{"compound": "zinc-blende InP", "space_group": "No. 216", "system": "Cd_In–Cd_In center, charge -1, spin 1/2, about C2v symmetry, nucleus: In with 4 P at 2.54 to 2.57 Å, 4.88 Å from the atom with the most spin, mean of 4 alike", "method": "HSE06 hybrid DFT", "remark": "probably depends on the cell's size; the isotropic part lacks core polarization", "principal ¹¹⁵In hyperfine value (smallest in size) [MHz]": -31.5, "principal ¹¹⁵In hyperfine value (middle in size) [MHz]": -32.1, "principal ¹¹⁵In hyperfine value (largest in size) [MHz]": -33.8}
{"compound": "bixbyite In2O3", "space_group": "No. 206", "system": "F_i–Mo_In center, charge +1, spin 1/2, on the In site with 6 O at a mean 2.19 Å, about C1 symmetry, nucleus: In with 6 O at 2.12 to 2.25 Å, 3.37 Å from the atom with the most spin", "method": "HSE06 hybrid DFT", "remark": "the isotropic part lacks core polarization", "principal ¹¹⁵In hyperfine value (smallest in size) [MHz]": 97.8, "principal ¹¹⁵In hyperfine value (middle in size) [MHz]": 98.1, "principal ¹¹⁵In hyperfine value (largest in size) [MHz]": 105}
{"compound": "InGaZnO4", "space_group": "No. 10", "system": "v_In–W_In center, Ga and Zn ordered in rows, charge +1, spin 1/2, on the In site with 6 O at a mean 2.19 Å and the In site with 6 O at a mean 2.19 Å, about C1 symmetry, nucleus: In with 6 O at 2.07 to 2.47 Å, 4.05 Å from the atom with the most spin", "method": "HSE06 hybrid DFT", "remark": "the isotropic part lacks core polarization", "principal ¹¹⁵In hyperfine value (smallest in size) [MHz]": -3.59, "principal ¹¹⁵In hyperfine value (middle in size) [MHz]": -4.20, "principal ¹¹⁵In hyperfine value (largest in size) [MHz]": -4.31}